{"formula": "SiO2 on the (0001) and (000-1) surfaces of 4H-SiC", "case": "Si vacancy with added 2 H (charge 0; 3.0 Å into the 4H-SiC from the interface at the Si face (0001) of 4H-SiC; nearest its centre are H at 0.9 Å, H at 0.9 Å and C at 1.9 Å) in a stack", "xc": "PBEsol on HSE06 geometries", "remark": "atoms' shifts narrowly missed their lab check; one small model of the interface", "initial-state ΔBE(Si 2p) due to the defect (avg. of 2 atoms, 3.1 Å from defect center) [eV]": -0.09, "defect-induced Si 2p core-level binding energy shift (initial-state approximation, single atom at 3.2 Å from the defect centre, lower-valued of 2 groups there) [eV]": -0.13, "initial-state ΔBE(Si 2p) due to the defect (single atom, higher ΔBE of 2 site types 3.2 Å from defect center) [eV]": -0.07, "initial-state ΔBE(Si 2p) due to the defect (avg. of 2 atoms, 3.3 Å from defect center) [eV]": -0.10, "initial-state ΔBE(Si 2p) due to the defect (avg. of 2 atoms, 3.4 Å from defect center) [eV]": -0.15, "initial-state contribution to the defect-induced C 1s binding-energy shift of an atom 3.4 Å from the defect's center [eV]": 0.15}
{"formula": "fluorinated bixbyite In2O3(111) with 3.4 F/nm²", "case": "reaction In(OCH3)* + F* + Si(CH3)3(OCH3)(g) → In(OCH3)2* + SiF(CH3)3(g) at a top In atom (originally bonded to 3 O and 3 F), 1.78 nm² surface cell", "xc": "rev-vdW-DF2//r2SCAN+rVV10", "remark": "not checked against measurements", "reaction energy for uptake of the ligand [eV]": -0.42}
{"formula": "reduced-density amorphous InGaZnO4 (ρ = 5.24 g cm⁻³)", "case": "O atom (bonded to 2 In, 1 Ga and 1 Zn; 3.82 Å from the defect) at an O vacancy (charge +2; the missing O was bonded to 1 In, 1 Ga and 1 Zn; nearest metals Zn at 1.8 Å, In at 2.3 Å, Ga at 2.5 Å, Ga at 3.5 Å and In at 4.0 Å)", "xc": "r²SCAN", "remark": "such values missed their lab check; a learned potential made the glass; includes a lasting rearrangement of the glass; the sign means little, as η is near 1", "¹⁷O C_Q [MHz]": 1.97, "quadrupole asymmetry parameter η": 0.97}
{"formula": "aqueous cleavage of the In-O bond of In(OH)2(H2O)-OGa(OH)2(H2O) (a cluster model of an oxide of In, Ga, Zn or Sn, such as IGZO or ITO) by oxalic acid", "case": "3 additional explicit water molecules, 1 M etchant, pathway in which the metal first binds the incoming group", "xc": "ωB97M-V/SMD//B3LYP-D4", "remark": "this method missed its lab check; includes the metal's uptake of water; the metal may hold too few waters; forms with a further bridge, which can be much lower, were left out", "electronic energy of the reactant complex relative to the isolated reactants [kJ/mol]": -140.6, "electronic energy of the first saddle point (In–O bond making with H transfer) relative to the separated-reactant asymptote [kJ/mol]": -83.4, "ΔEel(INT1, bond intact, new non-aqua ligand on the metal) vs. separated reactants [kJ/mol]": -174.7, "second-transition-state electronic energy ΔE measured from the isolated reactants (In–O bond making) [kJ/mol]": -138.1, "electronic energy of the third saddle point (In-O breaking) relative to the separated-reactant limit [kJ/mol]": -136.3}
{"formula": "Rh on one Si site 0.3 Å below the Si-terminated C49-TiSi2(021) surface", "case": "a shortest, c intermediate, b longest axis", "xc": "rev-vdW-DF2", "remark": "the real surface would probably be partly covered by its own adatoms", "h_Rh above the clean-surface top atomic plane [Å]": -0.50, "distance of Rh from the ideal lattice position [Å]": 0.59, "nearest Rh–Si separation [Å]": 2.49, "nearest Rh–Ti separation [Å]": 2.55, "net Bader charge of Rh [e]": -0.87, "maximum host-atom displacement [Å]": 0.29}
{"formula": "hydroxylated (0001) surface of hexagonal La2O3 with 10.0 OH groups per nm²", "case": "C atom (in C3H8AlO2; bonded to 3 H and C; one of 2 alike) of the adsorbed product of the step O-AlMe(OiPr)* + H2O → O-Al(OH)(OiPr)* + CH4 (earlier: AlMe2(OiPr) monomer binds at O-H and loses Me as CH4), at a coverage of 0.83/nm²", "xc": "PBEsol ΔSCF on r2SCAN+rVV10 geometries", "remark": "its lab check passed, but had no case like this; one of several forms of this termination; the surface is metastable, as it has a lower form; the product may have lower forms; a little less sure, as it converged slowly", "C 1s binding energy (referenced to the vacuum level of the adsorbate-free surface, calibrated to one measured line) [eV]": 288.71}
{"formula": "a-InGaO (In:Ga = 1:5)", "case": "Ga atom (bonded to 4 O at 1.80 to 1.85 Å), defect-free, melt-quenched sample 8", "xc": "LAK on r2SCAN geometries", "remark": "such values missed their lab check; a learned potential made the glass", "⁷¹Ga QCC (C_Q) [MHz]": -10.6}
{"formula": "GaS", "sg": "#194", "case": "β-GaS structure, uniaxial tensile stress along [0001]", "xc": "r2SCAN+rVV10", "remark": "the structure may change to another form before the highest stress", "relative change in volume ΔV/V0 under 10% tensile strain [%]": 9.5, "relative change in volume ΔV/V0 under 12.5% tensile strain [%]": 12.0}
{"formula": "bare (100) surface of TiN", "case": "band of the N-Si stretch of Si bonded to three C and N (mixed with the Ti-N stretch of N bonded to Si and five Ti; motion of the slab's own bonds; one mode per cell) at the reacting site after the step SiMe3Cl → SiMe3* + Cl*, cell area 1.2 nm²", "xc": "PBEsol", "remark": "not checked against measurements; the product may have lower forms", "IR band intensity per simulation cell (electric field along the surface normal) [km/mol]": 19}
{"formula": "GaN(10-10), with one NH2 on each top Ga and one H on each top N", "case": "reaction N-H* + WF6 → N-WF5* + HF (first ligand exchange), 0.99 nm² cell", "xc": "HSE06-D3(BJ)//r2SCAN+rVV10", "remark": "r2SCAN+rVV10 missed its lab check on barriers; other bonds change too", "barrier height ΔE‡ referenced to the adsorbed reactant state [eV]": 0.92, "ΔETS (vs. separated reactants) [eV]": -0.69, "Ea,rev (from adsorbed products) [eV]": 1.28}
{"formula": "monoclinic HfO2", "sg": "#14", "case": "defect pair of Nb on the Hf site and Si on the Hf site, charge 0, C1 symmetry, local vibrational mode: the highest of 2, mainly a stretch of O-Si", "xc": "PBEsol at r2SCAN's lattice", "remark": "its lab check passed, but had no case like this", "harmonic frequency [cm⁻¹]": 911}
{"formula": "oxygen vacancy near the a-La2O3/a-HfO2 interface", "case": "d = 3.5 Å from interface 1 into a-La2O3, local coordination 4 × La", "xc": "HSE06", "remark": "one site in one model; the defect moves or rebonds away from this site", "total spin magnetization in charge state +2 [μB]": 0.00, "shortest distance between La atoms on opposite sides of the vacancy, charge state +2 [Å]": 3.47}
{"formula": "rutile TiO2", "sg": "P42/mnm", "case": "Mg on Ti's site next to Mg on Ti's site, charge -1, spin 1/2, about C1 symmetry, nucleus: O with 1 O at 1.32 Å, 2 Mg at 2.03 to 2.25 Å and 1 Ti at 2.56 Å, 1.32 Å from the atom with the most spin", "xc": "r2SCAN on HSE06 geometries", "remark": "this charge is never the stable one; in a test radical the isotropic part was over 25% off the all-electron value", "isotropic hyperfine interaction with the oxygen-17 nucleus [MHz]": -60.0, "axial component of the ¹⁷O hyperfine tensor, (A∥ − A_iso)/2 [MHz]": -76.1}
{"formula": "Mn diffusion along the (11-24)[1-100] symmetric tilt grain boundary in hcp Ru", "xc": "RPBE", "remark": "the same calculation in r2SCAN missed its lab check", "activation energy Q for diffusion parallel to [1-100], incl. any defect formation [eV]": 2.42, "activation energy Q for diffusion parallel to [22-4-3], incl. any defect formation [eV]": 2.03, "activation energy difference relative to bulk diffusion, along the easiest direction [eV]": -2.60, "minimum Qgb plus segregation energy, relative to lattice diffusion [eV]": -2.80}
{"formula": "the reaction Si3H8* → SiH3SiHSiH3* + H* on Si-terminated CoSi2(111) precovered with 3.4 (EtCp) per nm²", "case": "1.49 nm² cell", "xc": "r2SCAN+rVV10//rev-vdW-DF2", "remark": "the same calculation in rev-vdW-DF2 missed its lab check on clean surfaces' barriers; the layer has a lower arrangement that the search missed", "transition-state energy relative to the adsorbed reactant [eV]": 2.06, "apparent activation energy relative to the gas-phase reactant [eV]": 1.63}
{"formula": "corundum (Al2O3)", "case": "defect pair of Ca on the Al site and F on the O site, charge +1, spin 1/2, about C1 symmetry, nucleus: Al with 6 O at 1.80 to 2.03 Å, 2.0 Å from the atom with the most spin", "xc": "DD-PBE0 on HSE06 geometries", "quadrupole coupling constant CQ(²⁷Al) [MHz]": 5.10, "local spin population from Voronoi analysis [electrons]": -0.008}
{"formula": "ScAl3", "sg": "#221", "case": "L12, (001)[100] shear, remaining stress components relaxed to zero", "xc": "PBEsol", "remark": "not checked against measurements; in r2SCAN an instability sets in before the peak", "engineering shear strain at peak shear stress [%]": 28}
{"formula": "polar orthorhombic (Pca21) Hf0.5Zr0.5O2 with Ce on 12.5% of the cation sites", "case": "(001) epitaxial film, biaxial strain of -2%, alloy modelled by one Hf14Zr14Ce4O64 SQS, spatially uniform switching where the spacer layers turn polar and the polar layers turn into spacers", "xc": "PBEsol", "remark": "not checked against measurements", "energy barrier for polarization reversal [meV per formula unit]": 32.7, "energy offset of the reversed-polarization state from the starting state, without dopant migration [meV per formula unit]": 6.4, "c-axis spontaneous polarization, half the polarization change on switching [μC/cm²]": 52.9}
{"formula": "β-phase Si3N4(0001) at coverages of 6.0 NH2 nm⁻² and 6.0 NH nm⁻²", "case": "reaction N-GaMe2* + N2H4 → N-GaMe(NHNH2)* + CH4 (co-reactant's ligand exchange; following N-H* + GaMe3 → N-GaMe2* + CH4; the grafted Ga is bonded to one N and one NH2 of the surface), 1.50 nm² supercell", "xc": "HSE06-D3(BJ)//r2SCAN+rVV10", "remark": "not checked against measurements", "adsorption energy E_ads of the reactant (negative = exothermic) [eV]": -0.55, "energy of the separated products relative to the separated reactants [eV]": -0.61, "final-state energy with the by-product desorbed, referenced to the isolated reactants (best site found) [eV]": -1.03, "reaction energy ΔEr before product desorption, referenced to the separated reactants [eV]": -0.80, "volatile by-product desorption energy [eV]": 0.19}
{"formula": "P at the Σ9 (114)[1-10] symmetric tilt grain boundary in fcc Cu", "case": "occupying Cu lattice sites, 0.92 solutes per nm²", "xc": "LAK + Landauer transport", "remark": "the same calculation in r2SCAN missed its lab check on pure metals' clean boundaries; a lower structure may exist; may not be converged", "excess specific resistance relative to the clean boundary [fΩ m²]": 0.086, "specific resistance [fΩ m²]": 0.208, "mean electron reflectivity [%]": 19.0, "Landauer conductance per unit area [×10¹⁵ S/m²]": 0.9144}
{"formula": "a bilayer of HfSSe (S-Hf-Se from the bottom) on HfSe2 sliding from AbC AbC to AbC BcA stacking", "case": "sites lettered from the bottom, anions in capitals, strained to a common lattice", "xc": "optB86b-vdW", "remark": "not checked against measurements; sensitive to the choice of valence shells", "interlayer binding energy in AbC AbC stacking [meV Å⁻²]": 22.05, "sliding barrier out of AbC AbC stacking [meV per unit cell]": 30.50, "energy barrier per unit area for interlayer sliding away from AbC AbC stacking [meV Å⁻²]": 2.576, "energy barrier for sliding out of AbC BcA stacking [meV per unit cell]": 3.20, "peak sliding shear stress from the AbC AbC stacking configuration [MPa]": 472}
{"formula": "In2O3 (Ia-3) with Mn on 3.12% of the In sites (9.5×10²⁰ cm⁻³)", "case": "periodic array of neutral dopants, site beside 6 O, at the undoped r2SCAN lattice, site symmetry 2, no spin-orbit coupling", "xc": "r²SCAN", "remark": "not checked against measurements; another form is close in energy, and other methods may prefer it", "calculated centre of gravity of the lowest majority-spin impurity band in the gap above the valence-band edge [eV]": 0.15, "calculated minimum energy of the lowest spin-majority impurity band in the band gap, measured from the valence band maximum [eV]": 0.11, "calculated EIB,top − E_VBM for the lowest majority-spin in-gap impurity band [eV]": 0.21, "occupancy of the lowest majority-spin impurity band in the band gap [%]": 100, "Mn weight of the lowest majority-spin impurity band in the band gap [%]": 35, "localisation on the atoms neighbouring Mn of the lowest majority-spin in-gap impurity band [%]": 31}
{"formula": "Ta", "sg": "#229", "case": "vacancy-mediated migration of Be, occupying the Ta lattice site, associated with a missing Ta atom", "xc": "r²SCAN", "remark": "not checked against measurements", "Em (3D) [eV]": 0.96, "peak energy of the highest impurity–vacancy exchange step, measured from the most strongly bound impurity–vacancy pair [eV]": 0.96, "vacancy–solute binding energy, positive for attraction [eV]": 0.51}
{"formula": "reaction Mo(PhMe)2* → Mo(cyclo[C(CH2)CHCHCHCHCH])(PhMe)* + H* on Mo(110) precovered with 9.1 H per nm²", "case": "surface cell area 1.75 nm²", "xc": "harmonic transition-state theory on optB88-vdW//rev-vdW-DF2", "remark": "the same calculation in rev-vdW-DF2 missed its lab check on clean surfaces' barriers; may be too fast, as any rise to the separated fragments isn't counted", "log10 kf(200 °C) in s⁻¹": 10.4, "log10 kf(300 °C) in s⁻¹": 10.9, "log10 kf(400 °C) in s⁻¹": 11.2}
{"formula": "(101)-oriented alpha-cristobalite SiO2 with 4.9 Q3 Si-OH surface sites per nm²", "case": "band of the rock of CH3 bonded to In (the lower in wavenumber of 2 such; 2 modes per cell) at the reacting site after the step Hf-O-H* + InMe3 → Hf-O-InMe2* + CH4 (earlier: HfCl4 binds at O-H and loses Cl as HCl, then H2O replaces the grafted group's Cl with OH, releasing HCl (three times)), cell area 1.6 nm²", "xc": "r2SCAN+rVV10", "remark": "not checked against measurements; the product may have lower forms; less sure, as it couples to atoms that were held", "IR band intensity per simulation cell (electric field along the surface normal) [km/mol]": 10}
{"formula": "NbC", "sg": "#225", "case": "vacancy-mediated migration of Os, Nb-substitutional, in a pair with V_Nb, rich limits at Δμi = 0 or zero vacancy formation energy, whichever is reached first, without other compounds", "xc": "optB86b-vdW on r2SCAN geometries", "remark": "the same calculation in r2SCAN missed its lab check; diffusion in real samples may be far faster", "Q with thermal equilibrium vacancies (Nb-rich limit) [eV]": 7.65, "Q with thermal equilibrium vacancies (C-rich limit) [eV]": 7.52}
{"formula": "one Cr atom on free-standing single-layer trigonal-prismatic (1H) MoS2 with one top-face S vacancy, at 6% biaxial tensile strain", "xc": "r2SCAN+rVV10", "remark": "this method missed its lab check", "adsorption energy at the most stable site, relative to the isolated atom (positive = bound) [eV]": 3.22, "saddle-point energy for permeation relative to the free atom [eV]": -2.32, "relative energy of the deepest site (zero: Cr atom in its bulk) [eV]": 0.53, "formation energy of the pass-through transition state, referenced to bulk Cr [eV]": 1.43, "energy of the lowest-energy site referenced to the adatom on the pristine sheet [eV]": -1.03, "transition-state energy for passing through the sheet, relative to an adatom on the pristine sheet [eV]": -0.12}
{"formula": "amorphous In-Ga-Zn oxide (In:Ga:Zn = 1:2:1)", "case": "O atom (bonded to 2 Ga and 2 Zn at 1.84 to 2.18 Å), defect-free, quenched sample 8", "xc": "LAK on r2SCAN geometries", "remark": "such values missed their lab check; a learned potential made the glass; the sign means little, as η is near 1", "¹⁷O C_Q [MHz]": -1.97}
{"formula": "a-GaZnO (Ga:Zn = 1:5)", "case": "O atom (neighbours Ga at 1.84 Å (which has 4 O), Zn at 1.99 Å (5 O), Zn at 1.99 Å (4 O), Zn at 2.11 Å (5 O)), defect-free, melt-quenched sample 3, broadened by 1 eV, energy scale aligned to the experimental peak of ZnO", "xc": "r2SCAN with a full core hole", "remark": "such values missed their lab check; a learned potential made the glass", "leading-edge position of the O K-edge XAS at σ_abs = 0.25 Mb [eV]": 532.48, "spectral centroid Ec of the oxygen K-edge absorption in the range 528 to 548 eV [eV]": 538.78, "position of the 1st of 2 absorption peaks at the O K edge [eV]": 534.8, "energy of the 2nd of 2 peaks in the O K-edge XANES [eV]": 540.7}
{"formula": "fluorine interstitial defect in amorphous In-Ga-Zn oxide of metal composition In:Ga:Zn = 3:1:1", "case": "average over sites", "xc": "r²SCAN", "remark": "a learned potential made the glass; not checked against measurements; a lower hop is often missed; one hop doesn't show how mobile it is", "minimum F jump barrier, charge state -1 [eV]": 0.87}
{"formula": "atomic O adsorbed on bare diamond(100), with symmetric dimers (2×1)", "case": "coverage 0.99 per nm²", "xc": "r2SCAN+rVV10", "E_vac(after adsorption) − E_vac(before adsorption) [eV]": 0.12}
{"formula": "Ni", "sg": "#225", "case": "freestanding 0.4-nm-thick (111)-oriented thin film, 2-layer slab", "xc": "r2SCAN on rescaled PBEsol geometries", "g(EF), electronic density of states per atom at the Fermi level [states/(eV atom)]": 1.12}